Crystal & Symmetry & System & Functional & Result \\
\hline
nickel disilicide (NiSi$_2$) & I4/mmm & - & WC & electronic DOS g(E$_F$) 0.565 states/eV per atom; mean carrier speed at the Fermi energy 6.322 10⁵ m/s \\
MoW & Cmmm & under uniaxial strain of +0.5% in the [001] direction & PBEsol & distance from tungsten to the furthest atom in its first coordination sphere 2.733 Å; average transverse strain -0.153 % \\